DFT results

interstitial F at the C54-TiSi<sub>2</sub>(001)/N-terminated TiN(111) coincidence interface (1 solute atom/1.38 nm², supercell matching 7:19 surface cells, rotation θ = 4.2°, ε(TiN) = -3.1%, -3.6%, with a < b < c) was studied in DFT (r2SCAN) (remark: not checked against measurements; an idealized interface, with no sites tried inside the TiN; on the faces it's nearly two separate defects; the fracture surfaces are metastable; may depend strongly on the coverage; the host has moments that may be an artifact; the conductor would break within itself first), where its free surface segregation energy, bulk TiSi<sub>2</sub> interstitial site → TiSi<sub>2</sub> fracture surface (negative when surface-bound) equals -5.58 eV.